Crystal  System  Method  Remark  Result
α-GaN  arsenic-on-nitrogen substitution neighboring an interstitial hydrogen atom (As<sub>N</sub>–H<sub>i</sub>), charge 0, spin 1/2, about Cs symmetry, nucleus: N with 4 Ga at 1.93 to 1.95 Å, 4.75 Å from the atom with the most spin, mean of 2 alike  DD-PBE0 on HSE06 geometries  this charge is never the stable one  isotropic ¹⁴N hfcc 5.65 MHz; ¹⁴N anisotropic hyperfine constant b (A∥ = a + 2b) 0.41 MHz; ¹⁴N nuclear quadrupole coupling constant -0.38 MHz; site spin magnetisation (Voronoi-cell integration) 0.009 electrons
hexagonal BN  silicon-on-boron substitution neighboring a vacancy on the boron sublattice (Si<sub>B</sub>–V<sub>B</sub>), at the measured lattice, charge -1, spin 1/2, about C1 symmetry, nucleus: N with 3 B at 1.43 to 1.47 Å, 2.43 Å from the atom with the most spin  DD-PBE0 on HSE06 geometries  -  isotropic ¹⁴N hfcc 10.8 MHz; ¹⁴N anisotropic hyperfine constant b (A∥ = a + 2b) 1.78 MHz; ¹⁴N nuclear quadrupole coupling constant 0.13 MHz; site spin magnetisation (Voronoi-cell integration) 0.028 electrons
β-N<sub>4</sub>Si<sub>3</sub>  hafnium-on-silicon substitution neighboring a magnesium-on-silicon substitution (Hf<sub>Si</sub>–Mg<sub>Si</sub>), charge -1, spin 1/2, about Cs symmetry, nucleus: N with 1 Si at 1.69 Å, 1 Hf at 1.98 Å and 1 Mg at 2.01 Å, with the most spin  r2SCAN on HSE06 geometries  in a test radical the isotropic part was over 25% off the all-electron value  isotropic ¹⁴N hfcc 38.0 MHz; ¹⁴N anisotropic hyperfine constant b (A∥ = a + 2b) 33.2 MHz
w-AlN  germanium-on-aluminum substitution neighboring a germanium-on-aluminum substitution (Ge<sub>Al</sub>–Ge<sub>Al</sub>), charge -1, spin 1/2, about Cs symmetry, nucleus: N with 3 Al at 1.86 to 1.89 Å and 1 Ge at 2.03 Å, 4.34 Å from the atom with the most spin, mean of 2 alike  r2SCAN on HSE06 geometries  this charge is never the stable one; in a test radical the isotropic part was over 25% off the all-electron value  isotropic ¹⁴N hfcc 19.6 MHz; ¹⁴N anisotropic hyperfine constant b (A∥ = a + 2b) 1.93 MHz
sinoite (N<sub>2</sub>OSi<sub>2</sub>)  nitrogen antisite on the oxygen site neighboring a nitrogen antisite on the oxygen site (N<sub>O</sub>–N<sub>O</sub>), charge +1, spin 1/2, about Cs symmetry, nucleus: N with 3 Si at 1.71 to 1.74 Å, 3.66 Å from the atom with the most spin, mean of 2 alike  r2SCAN on HSE06 geometries  in a test radical the isotropic part was over 25% off the all-electron value  isotropic ¹⁴N hfcc 3.62 MHz; ¹⁴N anisotropic hyperfine constant b (A∥ = a + 2b) 0.78 MHz